{"compound": "Si3Ge2Sn", "space_group": "P3m1", "system": "uniaxial strain ∥ [0001]: -1%", "method": "DFT-PBE", "lattice parameter along the a axis [Å]": 4.071, "c [Å]": 9.924, "calculated density [g cm⁻³]": 4.059, "average nearest-neighbour interatomic distance [Å]": 2.446, "shortest Ge–neighbor distance in the first coordination shell [Å]": 2.398, "maximum first-shell bond length around germanium [Å]": 2.570}